Simulation summary

Pd2Si (space group No. 189), Si randomly substituted for Pd, Pd-site fraction 18%, overall site fraction 12.2/100 | GGA-PBEsol (remark: the lattice partly rebuilt itself on relaxing; a cell changed shape, which a film might not allow) | density of states at the Fermi level: 0.31 states/(eV atom)
AlRu (space group No. 221), suspended (111)-oriented film, 0.78 nm in thickness,, 9 atomic layers, Al-terminated on both sides, ordered O adlayer of 6.5 atoms/nm² on the top surface | PBEsol on rescaled r2SCAN geometries | DOS at E_F per conductor atom: 0.551 states/(eV atom)
CuAl2 (space group I4/mcm), free-standing 2.83 nm thick (110) film, 27 atomic layers, both faces Al-terminated and cut 0.77 Å above the next Cu layer | r2SCAN meta-GGA | density of states at the Fermi level: 0.347 states/(eV atom)
IrSi (space group No. 62), randomly located iridium vacancy defects (V_Ir), Ir-site fraction 12%, overall site fraction 6.0/100 | LDA on PBEsol geometries | density of states at the Fermi level: 0.30 states/(eV atom)
AlAu (space group No. 11), Al randomly substituted for Au, Au-site fraction 12%, overall site fraction 6.0/100 | GGA-PBEsol (remark: the perfect host distorts too; a cell changed shape, which a film might not allow) | density of states at the Fermi level: 0.24 states/(eV atom)
AlRh (space group No. 221), Cl randomly substituted for Rh, Rh-site fraction 6%, overall site fraction 2.8/100 | r2SCAN on PBEsol geometries (remark: many defects may have changed form on relaxing) | density of states at the Fermi level: 0.22 states/(eV atom)
Ta (space group No. 229), suspended (100)-oriented film, 1.16 nm in thickness,, 7 monolayers | RPBE on rescaled r2SCAN geometries | density of states at the Fermi level: 1.10 states/(eV atom)
Mo3Si (space group Pm-3n), free-standing 0.42 nm diameter [111] nanowire, 8 atoms per repeat, as Mo6Si2 | PBEsol + non-self-consistent spin-orbit coupling on rescaled r2SCAN geometries (remark: partly reconstructed from the ideal cut) | N(E_F) (with broadening, E_F within the gap): 0.0003 states/(eV atom)
Al3V with an amorphous structure, formed by rapid cooling of the melt | r2SCAN on PBEsol geometries (remark: a learned potential made the glass) | N(E_F): 0.52 states/(eV atom) | energy above the I4/mmm crystal: 0.277 eV/atom
Pt2Si (space group No. 139), antisite mixing between the sublattices, long-range order parameter S = 0.75, with 1 fully ordered and 0 fully disordered | r2SCAN on PBEsol geometries (remark: even the perfect host changes shape in PBEsol, so it may not keep this structure; the lattice partly rebuilt itself on relaxing; a cell changed shape, which a film might not allow) | density of states at the Fermi level: 0.34 states/(eV atom) | energy per atom relative to the perfect crystal: 0.208 eV per atom
TiN (space group Fm-3m), randomly placed Cl atoms on N sites, 12.0 per 100 lattice sites, or 24% of the N sites | GGA-PBEsol | density of states at the Fermi level: 0.51 states/(eV atom)
CoSi2 (space group No. 225), Ge randomly substituted for Si, Si-site fraction 18%, overall site fraction 12.1/100 | LDA on PBEsol geometries | density of states at the Fermi level: 0.33 states/(eV atom)
WC (space group No. 187), randomly located carbon vacancy defects (V_C), C-site fraction 12%, overall site fraction 5.9/100 | GGA-PBEsol | density of states at the Fermi level: 0.31 states/(eV atom)
Mo (space group No. 229), suspended (111)-oriented film, 1.37 nm in thickness,, 15 monolayers | PBEsol on rescaled r2SCAN geometries | density of states at the Fermi level: 0.759 states/(eV atom)
TiSi2 (space group No. 70), suspended (010)-oriented film, 1.85 nm in thickness,, slab of 27 atomic planes with two silicon-terminated surfaces, each cut 0.72 Å above the next titanium plane, indexed with a shortest and c longest | PBEsol on rescaled r2SCAN geometries | density of states at the Fermi level: 0.461 states/(eV atom)
Ru2Si with an amorphous structure, formed by rapid cooling of the melt | r2SCAN on PBEsol geometries (remark: a learned potential made the glass) | N(E_F): 0.72 states/(eV atom) | energy above the Pnma crystal: 0.165 eV/atom
W (space group No. 229), Al randomly substituted for W, 6.0 for every 100 atomic sites of the perfect crystal | GGA-PBEsol | density of states at the Fermi level: 0.42 states/(eV atom)
MoP (space group No. 187), unsupported nanowire of diameter 0.44 nm with its axis along [10-10], made, 6-atom Mo3P3 repeat unit | r2SCAN meta-GGA (remark: partly reconstructed from the ideal cut; magnetic here, unlike the bulk, perhaps spuriously; another spin state competes) | density of states at the Fermi level: 0.427 states/(eV atom)
Nb (space group No. 229), suspended (111)-oriented film, 1.15 nm in thickness,, 12 monolayers | RPBE on rescaled r2SCAN geometries (remark: functionals differ widely on its moments) | density of states at the Fermi level: 1.14 states/(eV atom)
RuSi (space group No. 221), Si randomly substituted for Ru, Ru-site fraction 12%, overall site fraction 6.1/100 | r2SCAN on PBEsol geometries (remark: many defects may have changed form on relaxing; not fully relaxed) | density of states at the Fermi level: 0.21 states/(eV atom)
Al3Sc (space group Pm-3m), randomly placed Sc atoms on Al sites, 2.9 per 100 lattice sites, or 4% of the Al sites | r2SCAN on PBEsol geometries | density of states at the Fermi level: 0.37 states/(eV atom)
TaN (space group No. 187), unsupported nanowire of diameter 0.44 nm with its axis along [0001], made, 4-atom Ta2N2 repeat unit | RPBE on rescaled r2SCAN geometries | density of states at the Fermi level: 0.480 states/(eV atom)
AlPt (space group No. 198), unsupported nanowire of diameter 1.09 nm with its axis along [111], made, 54-atom Al27Pt27 repeat unit | PBEsol + non-self-consistent spin-orbit coupling on rescaled r2SCAN geometries (remark: partly reconstructed from the ideal cut) | density of states at the Fermi level: 0.466 states/(eV atom)
MoSi2 (space group I4/mmm), free-standing 1.65 nm diameter [110] nanowire, 72 atoms per repeat, as Mo24Si48 | RPBE on rescaled r2SCAN geometries | density of states at the Fermi level: 0.418 states/(eV atom)
TaC (space group No. 225), N randomly substituted for C, C-site fraction 6%, overall site fraction 2.9/100 | LDA on PBEsol geometries | density of states at the Fermi level: 0.33 states/(eV atom)
Rh65Al35 with an amorphous structure, formed by rapid cooling of the melt | r2SCAN on PBEsol geometries (remark: a learned potential made the glass) | N(E_F): 0.77 states/(eV atom)
NbAs (space group No. 109), suspended (001)-oriented film, 0.59 nm in thickness,, asymmetric slab of 4 atomic layers, ordered O adlayer (8.3 atoms/nm²) on the Nb-terminated top surface | PBEsol + non-self-consistent spin-orbit coupling on rescaled r2SCAN geometries | DOS at E_F per conductor atom: 0.389 states/(eV atom)
W2N (space group No. 141), randomly located nitrogen vacancy defects (V_N), N-site fraction 19%, overall site fraction 6.2/100 | GGA-PBEsol | density of states at the Fermi level: 0.47 states/(eV atom)
Rh2Si (space group Pnma), antisite disorder, long-range order parameter 0.74, where 1 is ordered and 0 random | r2SCAN on PBEsol geometries (remark: the perfect host distorts too) | density of states at the Fermi level: 0.71 states/(eV atom) | energy per atom relative to the perfect crystal: 0.191 eV per atom
Ta2N (space group No. 164), Cl randomly substituted for N, N-site fraction 9%, overall site fraction 3.0/100 | LDA on PBEsol geometries (remark: many defects may have changed form on relaxing) | density of states at the Fermi level: 0.43 states/(eV atom)
Os (space group P63/mmc), free-standing 1.65 nm diameter [10-10] nanowire, 72 atoms per repeat | PBEsol on rescaled r2SCAN geometries | density of states at the Fermi level: 0.904 states/(eV atom)
HfN (space group No. 225), B randomly substituted for N, N-site fraction 24%, overall site fraction 12.0/100 | LDA on PBEsol geometries | density of states at the Fermi level: 0.26 states/(eV atom)